{"compound": "tetragonal W8CoNi", "space_group": "P4/m", "system": "1 + 1 superlattice", "method": "DFT-PBEsol", "magnetic moment per atom [μ_B/atom]": 0.17}
{"compound": "tetragonal GePbC", "space_group": "I4_1md", "method": "MACE-MPA-0 (machine-learned potential)", "remark": "doubtful: it relaxed to a cell whose proportions differ from the given one's by over 8%", "formation energy from the elements [eV per atom]": 0.80}
{"compound": "VSe2H", "system": "sheet, two layers, turned 180°, Se over Se", "method": "MACE-MPA-0+D3(BJ) (machine-learned potential)", "interlayer binding energy of the bilayer [J/m²]": 0.431}
{"compound": "TaTiIr2Rh2Zn2", "space_group": "P-4m2", "system": "2 + 2 superlattice", "method": "PET-OMat-S (machine-learned potential)", "mean atomic volume [Å³/atom]": 14.7}
{"compound": "Zr2ZnN", "space_group": "Cmcm", "method": "DFT-r2SCAN", "lattice parameter a [Å]": 3.285, "unit-cell parameter b [Å]": 17.11, "unit cell dimension c [Å]": 4.441, "density [g/cm3]": 6.965, "⟨dNN⟩ [Å]": 2.331, "mean bond length at the Zr site for 2-fold coordination [Å]": 2.251}
{"compound": "La2Pd4Sb2AsP", "space_group": "P-4m2", "system": "1 + 1 superlattice", "method": "r2SCAN+SOC", "remark": "doubtful: it includes the strain energy of another functional's geometry", "formation energy from the elements [eV per atom]": -1.02}
{"compound": "tetragonal MgAgAs", "space_group": "P4/nmm", "method": "r2SCAN+D3(BJ)", "density of states within about 0.4 eV of the Fermi energy [states/eV per atom]": 0.054}
{"compound": "orthorhombic TiSnO4", "space_group": "Pca2_1", "system": "2 + 2 superlattice", "method": "DFT-r2SCAN", "strong-absorption onset (α = 10 μm⁻¹) [eV]": 3.508, "optical reflectivity at a wavelength of 589 nm [%]": 17.27, "refractive index n (λ = 589 nm)": 2.422, "imaginary refractive index (589 nm)": 0.000, "refractive index n (λ = 193 nm)": 2.072, "imaginary refractive index (193 nm)": 0.898}
{"compound": "Pt2In3Ga", "space_group": "Pn-3m", "method": "DFT-PBEsol", "mean atomic volume [Å³/atom]": 20.6}
{"compound": "tetragonal ordered Cd0.5Hg0.5Se", "space_group": "P-4m2", "system": "3 + 3 superlattice", "method": "SCAN", "mean atomic volume [Å³/atom]": 28.9}
{"compound": "Mn2SSe2", "system": "sheet, two layers, turned 180°, Se over Se", "method": "r2SCAN+rVV10", "magnetic moment per atom [μ_B/atom]": 1.60}
{"compound": "cubic RhSbS", "space_group": "P2_13", "method": "MACE-MPA-0 (machine-learned potential)", "mean atomic volume [Å³/atom]": 18.9}
{"compound": "monoclinic Rb2Al2AsP", "space_group": "P2/m", "system": "1 + 1 superlattice", "method": "DFT-r2SCAN", "hole conductivity effective mass (directional harmonic mean) [m_0]": 0.460}
{"compound": "hexagonal TiNb", "space_group": "P-6m2", "system": "3 + 3 superlattice", "method": "DFT-r2SCAN", "density [g/cm3]": 6.535, "⟨dNN⟩ [Å]": 2.885, "lattice parameter a [Å]": 2.902, "unit cell dimension c [Å]": 14.72, "mean bond length at the Ti site for 12-fold coordination [Å]": 2.903, "mean bond length at the Nb site for 12-fold coordination [Å]": 2.969}
{"compound": "orthorhombic ordered YSn0.5Ge0.5", "space_group": "Amm2", "system": "1 + 1 superlattice", "method": "DFT-HSE06", "mean atomic volume [Å³/atom]": 25.0}
{"compound": "YBiO3", "space_group": "P3m1", "system": "1 + 1 superlattice", "method": "DFT-HSE06", "bulk modulus B0 [GPa]": 122}